Computed values

Task: estimate the r2SCAN result for orthorhombic RhNi2Mn3P3 (No. 38).
Answer: number of 3d electrons per manganese atom in filled states 5.6, centre of gravity of the occupied Mn 3d states with respect to the Fermi energy -3.13 eV, number of 3d electrons per nickel atom in filled states 8.9, centre of gravity of the occupied Ni 3d states with respect to the Fermi energy -2.62 eV, number of 4d electrons per rhodium atom in filled states 8.3 and centre of gravity of the occupied Rh 4d states with respect to the Fermi energy -3.71 eV

Task: estimate the r2SCAN result for tetragonal GaPt6Zr (No. 123).
Answer: number of 4d electrons per zirconium atom in filled states 2.9, centre of gravity of the occupied Zr 4d states with respect to the Fermi energy -3.83 eV, number of 5d electrons per platinum atom in filled states 8.9, centre of gravity of the occupied Pt 5d states with respect to the Fermi energy -3.56 eV, number of 4s electrons per gallium atom in filled states 1.3 and centre of gravity of the occupied Ga 4s states with respect to the Fermi energy -6.97 eV

Task: estimate the r²SCAN+rVV10 result for trigonal Bi4Zn2Cu2Ca3 (No. 164).
Answer: number of 6p electrons per bismuth atom in filled states 4.7 and centre of gravity of the occupied Bi 6p states with respect to the Fermi energy -2.99 eV

Task: estimate the r2SCAN result for tetragonal WTa (No. 129).
Answer: number of 5d electrons per tantalum atom in filled states 4.0, centre of gravity of the occupied Ta 5d states with respect to the Fermi energy -1.98 eV, number of 5d electrons per tungsten atom in filled states 5.0 and centre of gravity of the occupied W 5d states with respect to the Fermi energy -2.33 eV

Q: What does r²SCAN+U+rVV10 give for monoclinic FeAg3Br6 (No. 4)?
A: The number of 4d electrons per silver atom in filled states is 9.9, the occupied Ag 4d band center relative to the valence band maximum is -2.78 eV, the number of 3d electrons per iron atom in filled states is 6.0, the occupied Fe 3d band center relative to the valence band maximum is -6.51 eV, the number of 4p electrons per bromine atom in filled states is 5.5 and the occupied Br 4p band center relative to the valence band maximum is -2.81 eV.

Task: estimate the r²SCAN+rVV10 result for monoclinic HoNd2Rb3Te6 (No. 12).
Answer: number of 4p electrons per rubidium atom in filled states 6.0, occupied Rb 4p band center relative to the valence band maximum -11.08 eV, number of 5d electrons per neodymium atom in filled states 1.8, number of 5d electrons per holmium atom in filled states 1.8, number of 5s electrons per tellurium atom in filled states 1.7 and occupied Te 5s band center relative to the valence band maximum -9.95 eV

Task: estimate the r²SCAN+rVV10 result for C14H14CdN4S2 (P21/c).
Answer: number of 4d electrons per cadmium atom in filled states 10, occupied Cd 4d band center relative to the valence band maximum -6.68 eV, number of 2p electrons per carbon atom in filled states 2.7, occupied C 2p band center relative to the valence band maximum -4.56 eV, number of 2p electrons per nitrogen atom in filled states 3.7 and occupied N 2p band center relative to the valence band maximum -3.61 eV

Task: estimate the r2SCAN result for monoclinic TiCr2Te4 (No. 8).
Answer: number of 3d electrons per chromium atom in filled states 4.9, centre of gravity of the occupied Cr 3d states with respect to the Fermi energy -2.29 eV, number of 3d electrons per titanium atom in filled states 2.8, centre of gravity of the occupied Ti 3d states with respect to the Fermi energy -2.06 eV, number of 5s electrons per tellurium atom in filled states 1.8 and centre of gravity of the occupied Te 5s states with respect to the Fermi energy -11.64 eV

Task: estimate the r2SCAN result for triclinic Ga2Pd13 (No. 2).
Answer: number of 4d electrons per palladium atom in filled states 9.3, centre of gravity of the occupied Pd 4d states with respect to the Fermi energy -2.53 eV, number of 4s electrons per gallium atom in filled states 1.1, centre of gravity of the occupied Ga 4s states with respect to the Fermi energy -7.14 eV, number of 4p electrons per gallium atom in filled states 2.0 and centre of gravity of the occupied Ga 4p states with respect to the Fermi energy -3.89 eV

Q: What does r2SCAN give for monoclinic Zr2Sc4N3S3 (No. 15)?
A: The number of 3p electrons per sulfur atom in filled states is 4.7 and the centre of gravity of the occupied S 3p states with respect to the Fermi energy is -4.83 eV.

Q: What does r2SCAN give for monoclinic RhCu2Se2S (No. 12)?
A: The number of 3p electrons per sulfur atom in filled states is 4.5 and the centre of gravity of the occupied S 3p states with respect to the Fermi energy is -4.03 eV.

Task: estimate the r²SCAN+rVV10 result for triclinic C6H6KNaO7 (No. 2).
Answer: number of 2p electrons per oxygen atom in filled states 4.7 and occupied O 2p band center relative to the valence band maximum -3.03 eV

Task: estimate the r2SCAN result for triclinic Nb2Ta5Ti5 (No. 2).
Answer: number of 3d electrons per titanium atom in filled states 2.8, centre of gravity of the occupied Ti 3d states with respect to the Fermi energy -1.20 eV, number of 5d electrons per tantalum atom in filled states 4.1, centre of gravity of the occupied Ta 5d states with respect to the Fermi energy -1.65 eV, number of 4d electrons per niobium atom in filled states 4.5 and centre of gravity of the occupied Nb 4d states with respect to the Fermi energy -1.64 eV

Task: estimate the r2SCAN result for tetragonal FeTi4Sb2 (No. 140).
Answer: number of 5p electrons per antimony atom in filled states 3.8 and centre of gravity of the occupied Sb 5p states with respect to the Fermi energy -3.13 eV

Task: estimate the r²SCAN+rVV10 result for tetragonal Bi2AgCa (No. 129).
Answer: number of 4d electrons per silver atom in filled states 9.9, centre of gravity of the occupied Ag 4d states with respect to the Fermi energy -4.88 eV, number of 6s electrons per bismuth atom in filled states 1.9, centre of gravity of the occupied Bi 6s states with respect to the Fermi energy -10.87 eV, number of 6p electrons per bismuth atom in filled states 3.8 and centre of gravity of the occupied Bi 6p states with respect to the Fermi energy -2.40 eV

Task: estimate the r2SCAN result for In3Sn (C2/m).
Answer: number of 5s electrons per indium atom in filled states 1.3, centre of gravity of the occupied In 5s states with respect to the Fermi energy -4.48 eV, number of 5p electrons per indium atom in filled states 1.7, centre of gravity of the occupied In 5p states with respect to the Fermi energy -3.77 eV, number of 5s electrons per tin atom in filled states 1.6 and centre of gravity of the occupied Sn 5s states with respect to the Fermi energy -6.44 eV